Simulation summary

## monoclinic HfO2 (P21/c), Ca on Hf's site, net spin 0 μB at charge 0 and 1 μB at charge -1, in a metastable form at charge -1
HSE06 results
remark: one charge is never the lowest (negative U); such values missed their lab check
ΔE_rel at q = -1, initial geometry q = 0: 4.14 eV